Simulation summary

Sb-substituted wurtzite GaN (33.3% cation-site substitution) (zero stress, one Ga32Sb16N48 special quasirandom structure (SQS)) was studied in LDA (remark: not checked against measurements; functionals disagree widely), where its kt2 (electromechanical coupling) equals 1.1 %.

wurtzite Zn0.67Mg0.33O:Ce with 2.08% cation-site substitution and 2.08% of cation sites vacant for charge compensation (zero stress, one Zn30Mg16CeO48 special quasirandom structure (SQS)) was studied in LDA (remark: not checked against measurements), where its kt2 (electromechanical coupling) equals 13.4 %.

Within r²SCAN, Y-substituted wurtzite AlN (8.33% cation-site substitution) ((0001) film, biaxial strain ε = +3%, one quasi-random cation arrangement in an Al44Y4N48 cell) (remark: the same calculation in r2SCAN+rVV10 missed its lab check) is found to have a kt2 (electromechanical coupling) of 16.7 %.

wurtzite ZnO:Ga with 4.17% cation-site substitution and 2.08% of cation sites vacant for charge compensation (zero stress, one Zn45Ga2O48 special quasirandom structure (SQS)) was studied in HSE06 (remark: not checked against measurements), where its kt2 (electromechanical coupling) equals 6.8 %.

wurtzite AlN with Zn on 4.17% of the cation sites and V on 2.08% of the cation sites (stress-free, one quasi-random Al45Zn2VN48 cell) was studied in PBEsol (remark: the same calculation in r2SCAN+rVV10 missed its lab check), where its kt2 (electromechanical coupling) equals 7.3 %.

wurtzite GaN with In on 8.33% of the cation sites ((0001) film at -2% biaxial strain, one quasi-random Ga44In4N48 cell) was studied in r²SCAN (remark: not checked against measurements), where its kt2 (electromechanical coupling) equals 0.8 %.

Cd-substituted wurtzite ZnO (25% cation-site substitution) ((0001) film, biaxial strain ε = +1%, one quasi-random cation arrangement in a Zn36Cd12O48 cell) was studied in r²SCAN (remark: not checked against measurements), where its kt2 (electromechanical coupling) equals 13.0 %.

Within PBEsol, wurtzite Al0.67Sc0.33N with B on 16.7% of the cation sites ((0001) film at -2% biaxial strain, one quasi-random Al24Sc16B8N48 cell) (remark: the same calculation in r2SCAN+rVV10 missed its lab check) is found to have a kt2 (electromechanical coupling) of 10.0 %.

Within r²SCAN, magnesium- and tungsten-codoped wurtzite AlN, with 6.25% and 2.08% of cation sites occupied, respectively (zero stress, one Al44Mg3WN48 special quasirandom structure (SQS)) (remark: the same calculation in r2SCAN+rVV10 missed its lab check) is found to have a kt2 (electromechanical coupling) of 8.0 %.

Within r²SCAN+rVV10, Be-substituted wurtzite ZnO (25% cation-site substitution) ((0001) film, biaxial strain ε = +2%, one quasi-random cation arrangement in a Zn36Be12O48 cell) (remark: not checked against measurements) is found to have a kt2 (electromechanical coupling) of 10.9 %.

Within r²SCAN, Lu-substituted wurtzite AlN (8.33% cation-site substitution) ((0001) film, biaxial strain ε = -2%, one quasi-random cation arrangement in an Al44Lu4N48 cell) (remark: the same calculation in r2SCAN+rVV10 missed its lab check) is found to have a kt2 (electromechanical coupling) of 4.6 %.

calcium- and titanium-codoped wurtzite GaN, with 4.17% and 4.17% of cation sites occupied, respectively (zero stress, one Ga44Ca2Ti2N48 special quasirandom structure (SQS)) was studied in PBEsol (remark: not checked against measurements), where its kt2 (electromechanical coupling) equals 2.0 %.

Within r²SCAN, magnesium- and silicon-codoped wurtzite GaN, with 4.17% and 4.17% of cation sites occupied, respectively (zero stress, one Ga44Mg2Si2N48 special quasirandom structure (SQS)) (remark: not checked against measurements) is found to have a kt2 (electromechanical coupling) of 1.5 %.

wurtzite AlN with Be on 25% of the cation sites and Si on 25% of the cation sites (stress-free, one quasi-random Al24Be12Si12N48 cell) was studied in r²SCAN (remark: the same calculation in r2SCAN+rVV10 missed its lab check), where its kt2 (electromechanical coupling) equals 2.8 %.

zinc- and titanium-codoped wurtzite AlN, with 8.33% and 8.33% of cation sites occupied, respectively ((0001) film, biaxial strain ε = -2%, one quasi-random cation arrangement in an Al40Zn4Ti4N48 cell) was studied in PBEsol (remark: the same calculation in r2SCAN+rVV10 missed its lab check), where its kt2 (electromechanical coupling) equals 4.8 %.

Within r²SCAN, Mg-substituted wurtzite ZnO (66.7% cation-site substitution) ((0001) film, biaxial strain ε = -2%, one quasi-random cation arrangement in a Mg32Zn16O48 cell) (remark: not checked against measurements) is found to have a kt2 (electromechanical coupling) of 10.5 %.